{"compound": "amorphous In-Zn-O with In:Zn = 2:1", "system": "O atom (of a hydroxyl; neighbours Zn at 2.02 Å (which has 4 O), Zn at 2.13 Å (5 O), In at 2.24 Å (6 O); H at 0.982 Å; 0.98 Å from the defect) at interstitial H (charge +1; as a hydroxyl; nearest metals Zn at 2.3 Å, In at 2.6 Å, In at 2.6 Å, Zn at 2.6 Å and In at 2.9 Å)", "method": "r2SCAN with half a core hole", "remark": "such values missed their lab check; a learned potential made the glass", "O K-edge NEXAFS onset shift referenced to the same atom without the defect [eV]": 2.59, "O K-edge XAS centroid shift vs. the same atom in the defect-free structure [eV]": 1.48}
{"compound": "amorphous In-Zn-O with In:Zn = 5:1", "system": "Zn atom (bonded to 5 O; 3.48 Å from the defect) at an O vacancy holding two H (charge +2; as one H on metal and a hydroxyl; the missing O was bonded to 3 In; nearest metals In at 2.0 Å, In at 2.1 Å, In at 2.3 Å, Zn at 3.4 Å and In at 3.6 Å)", "method": "DFT-r2SCAN", "remark": "not checked against measurements; a learned potential made the glass; without the cell's charged background, about 0.2 eV higher per unit of positive charge; with the core hole its sign may differ", "initial-state zinc 1s core-electron binding energy minus its mean value in the film without defects [eV]": -0.11, "Zn 1s binding energy shift in the initial-state approximation, relative to the same atom without the defect [eV]": 0.09}
{"compound": "complex of Ni_W and a nearby H adatom in unsupported monolayer 2H-WSe₂", "method": "r2SCAN+rVV10", "remark": "such values missed their lab check", "(-1/-2) defect level above the top of the valence band [eV]": 2.18, "(-1/-2) defect level below the bottom of the conduction band [eV]": -0.48, "vacuum-aligned ε(-1/-2) [eV]": -3.16}
{"compound": "O vacancy near the amorphous Al₂O₃/amorphous SiO₂ interface", "system": "0.9 Å into the amorphous SiO2 from interface 1, total charge 0, reaction: Si-Si + a free H atom → Si• + H-Si, or a bridge of H", "method": "HISS", "remark": "one path at one site in one model; not checked against measurements", "reverse activation energy [eV]": 0.33}
{"compound": "baddeleyite (ZrO₂)", "system": "V_O–Mg_Zr complex, charge +1, spin 1/2, on the O site with 3 Zr at a mean 2.09 Å, about C1 symmetry, nucleus: Zr with 7 O at 2.03 to 2.27 Å, 2.21 Å from the atom with the most spin", "method": "r2SCAN on HSE06 geometries", "remark": "this charge is never the stable one; the isotropic part is numerically unsure by about 3 MHz; the isotropic part lacks core polarization; in a test radical the isotropic part was over 25% off the all-electron value", "a_iso(⁹¹Zr) [MHz]": 8.71}
{"compound": "cubic Y₂O₃", "space_group": "Ia3̄, #206", "system": "Hf_Y–Al_Y complex, charge -1, C1 symmetry, local vibrational mode: the highest of 2 found about its light atoms, mainly a stretch of O-Al", "method": "DFT-r2SCAN", "mode kinetic energy fraction on O at 1.76 Å from the defect's Al": 0.61, "mode kinetic energy fraction on the defect Al": 0.27, "mode kinetic energy fraction on O at 1.78 Å from the defect's Al": 0.02, "angle of the mode eigenvector to a ⟨100⟩ axis at the defect's aluminum atom [degrees]": 26}
{"compound": "monoclinic HfO₂", "space_group": "P2₁/c, #14", "system": "Sn_Hf–C_O complex, charge -1, spin 1/2, on the O site with 4 Hf at a mean 2.20 Å, about C1 symmetry, nucleus: Sn with 5 O at 2.05 to 2.34 Å and 1 C at 2.06 Å, part of the defect, 2.06 Å from the atom with the most spin", "method": "DD-PBE0 on HSE06 geometries", "remark": "this charge is never the stable one; the isotropic part lacks core polarization", "isotropic ¹¹⁹Sn hyperfine coupling constant A_iso [MHz]": 618, "axial component b of the tin-119 hyperfine tensor (A∥ = A_iso + 2b) [MHz]": -8.22}
{"compound": "Cl transfer to the surface (Si₂Cl₆* → SiCl₂SiCl₃* + Cl*) on the Si-terminated NbSi₂(101̄2) slab with a preadsorbed Br layer of 5.2 atoms nm⁻²", "system": "1.53 nm² cell", "method": "r2SCAN+rVV10//rev-vdW-DF2", "remark": "the same calculation in rev-vdW-DF2 missed its lab check on clean surfaces' barriers; DFT didn't follow the whole path", "TS energy vs. gas-phase reactant [eV]": 0.51}